* trigonal V4Mo3Ru2 [P-3m1, trigonal]: SOGGA (remark: without LO-TO splitting) maximum zone-center phonon frequency (no LO-TO splitting) 281 1/cm
* triclinic Na3BrI2 [P1, triclinic], Cm atomic arrangement with 56% mixed pairs: DD-RSH-CAM calculated bandgap 6.47 eV
* tetragonal RuCo2CuAl4 [I4/mmm, tetragonal], (001) plane strained biaxially by +0.75%: r²SCAN V/N 12.2 Å^3/atom
* monoclinic NpSi2 [C2/c, monoclinic], (010) plane strained biaxially by +3%, remaining dimensions unchanged: GGA-PBEsol magnetization M 0.00 μ_B/atom